Calculated properties

| Formula | System | Theory | Remark | Result |
|---|---|---|---|---|
| gaseous CrCp2 | name: bis(cyclopentadienyl)chromium | binary-encounter-Bethe (BEB) theory on G0W0 levels//ωB97X-D3(BJ) | not checked against measurements | peak total electron-impact ionization cross section 29.5 Å²; electron energy at the peak of the ionization cross section 72 eV |
| gaseous GaMe(NHtBu) | name: (tert-butylamido)(methyl)gallium | binary-encounter-Bethe (BEB) theory on Hartree-Fock orbitals with an ωB97M-V threshold | this method missed its lab check | peak total electron-impact ionization cross section 18.9 Å² |
| gaseous NbF5(NCMe) | name: (acetonitrile)pentafluoroniobium | binary-encounter-Bethe (BEB) theory on G0W0 levels//ωB97X-D3(BJ) | not checked against measurements | peak total electron-impact ionization cross section 15.9 Å²; electron energy at the peak of the ionization cross section 104 eV |
| gaseous PCl2(NHMe) | name: dichloro(methylamino)phosphine | binary-encounter-Bethe (BEB) theory on G0W0 levels//ωB97X-D3(BJ) | this method missed its lab check | peak total electron-impact ionization cross section 15.8 Å² |
| gaseous Ir(MeCp)2 | name: bis(methylcyclopentadienyl)iridium | binary-encounter-Bethe (BEB) theory on G0W0 levels//ωB97X-D3(BJ) | not checked against measurements | peak total electron-impact ionization cross section 40.5 Å²; electron energy at the peak of the ionization cross section 68 eV |
| gaseous TiBr | name: titanium monobromide | binary-encounter-Bethe (BEB) theory on G0W0 levels//ωB97X-D3(BJ) | not checked against measurements | peak total electron-impact ionization cross section 9.74 Å²; electron energy at the peak of the ionization cross section 58 eV |
| gaseous In(dmp) | name: (3-dimethylaminopropyl)indium | binary-encounter-Bethe (BEB) theory on G0W0 levels//ωB97X-D3(BJ) | this method missed its lab check | peak total electron-impact ionization cross section 22.5 Å² |
| gaseous ZrCl(NH2)2 | name: diamidochlorozirconium | binary-encounter-Bethe (BEB) theory on G0W0 levels//ωB97X-D3(BJ) | not checked against measurements | peak total electron-impact ionization cross section 14.7 Å²; electron energy at the peak of the ionization cross section 69 eV |
| gaseous ZnMe(SiMe3) | name: methyl(trimethylsilyl)zinc | binary-encounter-Bethe (BEB) theory on G0W0 levels//ωB97X-D3(BJ) | this method missed its lab check | peak total electron-impact ionization cross section 20.0 Å² |
| gaseous Cu(nacnac)(OH2) | name: aqua(N,N'-dimethyl-2,4-pentanediiminato)copper | binary-encounter-Bethe (BEB) theory on G0W0 levels//ωB97X-D3(BJ) | not checked against measurements | peak total electron-impact ionization cross section 32.5 Å²; electron energy at the peak of the ionization cross section 80 eV |
| gaseous InBr3 | name: indium tribromide | binary-encounter-Bethe (BEB) theory on G0W0 levels//ωB97X-D3(BJ) | this method missed its lab check | peak total electron-impact ionization cross section 16.2 Å² |
| gaseous Zn(SiH3)2 | name: bis(silyl)zinc | binary-encounter-Bethe (BEB) theory on Hartree-Fock orbitals with an ωB97M-V threshold | this method missed its lab check | peak total electron-impact ionization cross section 12.1 Å² |
| gaseous AsS2 | name: arsenic disulfide | binary-encounter-Bethe (BEB) theory on Hartree-Fock orbitals with an ωB97M-V threshold | this method missed its lab check; its ionization threshold is unsure | peak total electron-impact ionization cross section 10.9 Å² |
| gaseous Bi(OMe)2 | name: dimethoxobismuth | binary-encounter-Bethe (BEB) theory on G0W0 levels//ωB97X-D3(BJ) | this method missed its lab check | peak total electron-impact ionization cross section 14.7 Å² |
| gaseous ZnCl2(thf) | name: dichloro(tetrahydrofuran)zinc | binary-encounter-Bethe (BEB) theory on Hartree-Fock orbitals with an ωB97M-V threshold | this method missed its lab check | peak total electron-impact ionization cross section 19.4 Å² |
| gaseous Cr(OAc)3 | name: tris(acetato)chromium | binary-encounter-Bethe (BEB) theory on Hartree-Fock orbitals with an ωB97M-V threshold | not checked against measurements | peak total electron-impact ionization cross section 22.3 Å²; electron energy at the peak of the ionization cross section 96 eV |
| gaseous SiH2ClBr | name: bromochlorosilane | binary-encounter-Bethe (BEB) theory on Hartree-Fock orbitals with an ωB97M-V threshold | this method missed its lab check | peak total electron-impact ionization cross section 10.7 Å² |
| gaseous PH2(iPr) | name: isopropylphosphine | binary-encounter-Bethe (BEB) theory on G0W0 levels//ωB97X-D3(BJ) | this method missed its lab check | peak total electron-impact ionization cross section 13.5 Å² |
| gaseous Cu(NH3) | name: amminecopper | binary-encounter-Bethe (BEB) theory on G0W0 levels//ωB97X-D3(BJ) | not checked against measurements | peak total electron-impact ionization cross section 8.78 Å²; electron energy at the peak of the ionization cross section 80 eV |
| gaseous ClO3 | name: chlorine trioxide | binary-encounter-Bethe (BEB) theory on Hartree-Fock orbitals with an ωB97M-V threshold | this method missed its lab check | peak total electron-impact ionization cross section 5.81 Å² |
| gaseous NCl2 | name: nitrogen dichloride | binary-encounter-Bethe (BEB) theory on Hartree-Fock orbitals with an ωB97M-V threshold | this method missed its lab check | peak total electron-impact ionization cross section 7.53 Å² |
| gaseous P(SMe)3 | name: tris(methanethiolato)phosphine | binary-encounter-Bethe (BEB) theory on G0W0 levels//ωB97X-D3(BJ) | this method missed its lab check | peak total electron-impact ionization cross section 26.0 Å² |
| gaseous As(NEt2)2(OH) | name: bis(diethylamino)(hydroxy)arsine | binary-encounter-Bethe (BEB) theory on Hartree-Fock orbitals with an ωB97M-V threshold | this method missed its lab check | peak total electron-impact ionization cross section 30.3 Å² |
| gaseous Hf(OiPr)3 | name: triisopropoxohafnium | binary-encounter-Bethe (BEB) theory on G0W0 levels//ωB97X-D3(BJ) | not checked against measurements | peak total electron-impact ionization cross section 37.2 Å²; electron energy at the peak of the ionization cross section 75 eV |
| gaseous GeMe3Cl | name: chlorotrimethylgermane | binary-encounter-Bethe (BEB) theory on Hartree-Fock orbitals with an ωB97M-V threshold | this method missed its lab check | peak total electron-impact ionization cross section 15.3 Å² |
| gaseous AsO2F | name: fluorodioxoarsenic | binary-encounter-Bethe (BEB) theory on G0W0 levels//ωB97X-D3(BJ) | this method missed its lab check | peak total electron-impact ionization cross section 6.94 Å² |
| gaseous InCl(NEt2) | name: chloro(diethylamido)indium | binary-encounter-Bethe (BEB) theory on G0W0 levels//ωB97X-D3(BJ) | this method missed its lab check | peak total electron-impact ionization cross section 22.5 Å² |
| gaseous SnH2(OH) | name: dihydrido(hydroxo)tin | binary-encounter-Bethe (BEB) theory on G0W0 levels//ωB97X-D3(BJ) | this method missed its lab check | peak total electron-impact ionization cross section 6.99 Å² |
| gaseous ZnMe(SMe) | name: (methanethiolato)(methyl)zinc | binary-encounter-Bethe (BEB) theory on Hartree-Fock orbitals with an ωB97M-V threshold | this method missed its lab check | peak total electron-impact ionization cross section 12.6 Å² |
| gaseous SiH2MeCl | name: chloro(methyl)silane | binary-encounter-Bethe (BEB) theory on Hartree-Fock orbitals with an ωB97M-V threshold | this method missed its lab check | peak total electron-impact ionization cross section 9.74 Å² |
| gaseous ScCl2(NEt2) | name: dichloro(diethylamido)scandium | binary-encounter-Bethe (BEB) theory on G0W0 levels//ωB97X-D3(BJ) | not checked against measurements | peak total electron-impact ionization cross section 24.5 Å²; electron energy at the peak of the ionization cross section 72 eV |
| gaseous Mo(CO)(PMe3) | name: carbonyl(trimethylphosphine)molybdenum | binary-encounter-Bethe (BEB) theory on G0W0 levels//ωB97X-D3(BJ) | not checked against measurements | peak total electron-impact ionization cross section 26.5 Å²; electron energy at the peak of the ionization cross section 66 eV |